First-principles data

HSE06+D3 predicts that Cl3 Ge1 (R-3) (under 3 GPa pressure) has a calculated smallest direct gap of 5.076 eV and a median energy of the optical transitions of 10.34 eV.